Computed values

At the PBEsol on HSE06 geometries level, a defect pair of a substitutional Ge impurity at the Al site and a substitutional N impurity at the O site (GeAl–NO) in corundum (Al$_2$O$_3$) (charge -1, spin 1/2, about C1 symmetry, nucleus: N with 1 Ge at 1.79 Å and 3 Al at 1.84 to 1.93 Å, part of the defect, 1.79 Å from the atom with the most spin) (remark: this charge is never the stable one) shows a ¹⁴N Fermi contact hyperfine constant of 27.4 MHz, a ¹⁴N dipolar HFCC A$_{dip}$ (A∥ = A$_{iso}$ + 2A_dip) of 5.51 MHz, a ¹⁴N nuclear quadrupole coupling constant of 1.83 MHz and a spin-up minus spin-down electron count in the atom's Voronoi cell of 0.100 electrons.
According to RPBE//rev-vdW-DF2, the surface reaction Al(C$_2$H$_5$)$_2$_ads → Al(C$_2$H$_5$)_ads + C$_2$H$_5$_ads on NiAl(100), Al termination has an activation energy from the adsorbed reactant of 0.09 eV.
According to rev-vdW-DF2, atomic H on the Ti(0001) surface (1.9 H atoms/nm², most stable site) (remark: this method missed its lab check on pure metals; magnetic, but relaxed without spin) has a ΔE$_{ads}$ for ½ H$_2$(g) + * → H* (negative if exothermic) of -1.08 eV.
According to DFT-r2SCAN, Ga diffusion in the fcc Cu matrix, away from grain boundaries (remark: this method missed its lab check) has an energy difference between substitutional Ga and the most stable state of Ga there of 0.00 eV and an energy of substitutional Ga paired with an Cu-site vacancy, relative to the lowest-energy Ga state there of 1.04 eV.
According to LC-ωPBE-D3(BJ)/SMD//B3LYP-D4, the aqueous cleavage of the Ge-Si bond of Ge(OH)2-Si on an edge of a ten-atom cage cut from silicon and capped with H, as on a (100) face, with Si elsewhere (a cluster model of SiGe) by OH⁻ (3 further explicit waters, etchant at 1 mol/L, associative path) (remark: this method missed its lab check) has a Gibbs free energy of the reactant complex relative to the separated reactants at 25 °C of 2.1 kJ/mol, a ΔG of TS1 for Ge-O bond formation at 25 °C with respect to the separate reactants of 38.3 kJ/mol, a G(first intermediate, adduct) − G(separated reactants) at 25 °C of 32.3 kJ/mol, a free energy of intermediate 2, with the bond cleaved and a new group on the centre, relative to the isolated reactants at 25 °C of 59.7 kJ/mol, a Gibbs free energy of TS3 (H transfer) relative to the separated reactants at 25 °C of 83.1 kJ/mol and a relative Gibbs energy of the post-reaction complex (25 °C, separated reactants as zero) of 11.8 kJ/mol.
At the r2SCAN+rVV10 level, the ligand transfer F* + AlCl(CH3)2 → CH3* + AlFCl(CH3), which hands CH3 to a top Zr atom (originally bonded to 6 F) on β-ZrF4(-111) (1.80 nm² cell) shows a Bader charge of the reacting Zr atom in the activated complex of 2.76 e, a Bader charge of the reacting F atom in the activated complex of -0.85 e, a Bader charge of the reacting Al atom in the activated complex of 2.50 e and a Bader charge of the reacting C atom in the activated complex of -0.50 e.
According to DFT-r2SCAN, a Zn atom (neighbours O at 1.90, 1.92 and 1.95 Å; nearest metal Ga at 2.88 Å; 1.6 Å from the defect) at an O vacancy with one H 3.8 Å away (charge 0; as H on metal; the missing O was bonded to 2 In and 1 Zn; the metals nearest to the vacant site are Zn at 1.6 Å, Ga at 1.8 Å, Zn at 2.2 Å, Zn at 3.1 Å and In at 3.1 Å) in amorphous mixed oxide of indium, gallium and zinc in the atomic proportions 2:1:2 (remark: a learned potential made the glass; this form is never the stable one in HSE06) has a s-projected atomic spin population (PAW sphere) of 0.022 electrons, a p-electron spin moment of the atom within its PAW sphere of 0.039 electrons and a d-projected spin population within the atomic PAW sphere of 0.018 electrons.
At the ωB97M-V//ωB97X-D3(BJ) level, gaseous BMe2(OPh) (name: dimethyl(phenoxy)borane) (remark: not checked against measurements) shows an IE_v of 8.79 eV and an adiabatic ionization energy of 8.28 eV.
According to DLPNO-CCSD(T)/CBS//B3LYP-D4 plus ωB97M-V/SMD solvation, the aqueous reaction CH3C(O)OOH + H12Si6 (SMILES [SiH2]1[SiH2][SiH2][SiH2][SiH2][SiH2]1) → CH3COOH + H12OSi6 (SMILES O1[SiH2][SiH2][SiH2][SiH2][SiH2][SiH2]1) (undissociated molecules at 1 mol/L in pure water, no explicit solvent) (remark: checked against only a few measurements) has a Δ$_r$G(25 °C) of -484.0 kJ/mol.
At the r2SCAN+rVV10 level, the reaction As-Se + H2 → As-H + H-Se of one molecule with one As-Se bond in a-As$_2$Se$_3$ (at one 2.67 Å bond picked for a low transition state, with the attacked As bonded to 3 Se, and the leaving Se to 2 As at an angle of 108° to the bond, in the product) (remark: a learned potential made the glass) shows a QTAIM charge of the attacked As center of 0.62 e, a Bader effective charge of the departing Se atom of -0.16 e, an atoms-in-molecules (AIM) net charge of the molecule's attacking hydrogen of -0.25 e and a net atomic charge of the transferred H from Bader analysis of -0.03 e.
According to a mean-field microkinetic model on rev-vdW-DF2 (worse than guessing on published processes), thermally activated ALD of CoSi$_2$ on cobalt/silicon-terminated CoSi$_2$(110) from the diazadiene complex [Co(iPr-dad)2], followed by SiCl$_4$ and finally H$_2$ (doses: 10 Pa for 2 s then 100 Pa for 10 s then 100 Pa for 10 s, with 5 s purges, iPr-dad: 1,4-diisopropyl-1,4-diazabutadiene) (remark: this model missed its lab check; the model has no sink for the precursor's carbon, so any that stays limits growth; some by-products' volatility is assumed; no growth of CoSi2, with solid Si3N4 favoured; that may be false, as this functional puts deposition too far uphill; not yet steady) has a net growth per cycle (GPC) of Co at 300 °C of 0.00 atoms/nm² and a net growth per cycle (GPC) of Si at 300 °C of 0.0076 atoms/nm².
According to RPBE on rescaled r2SCAN geometries, N in an interstitial position ($\mathrm{N_{i}}$) in Mo$_2$C (space group Pbcn, orthorhombic) (another low site, N next to 6 Mo and 2 C, 2.07 Å from the nearest ideal Mo site) (remark: not checked against measurements; the lowest interstitial has a host atom off its site, which may take a high barrier to reach) has a ΔE without ZPE vs. the lowest-energy r2SCAN site (N next to 6 Mo and 1 C, host C off-lattice) of 0.09 eV.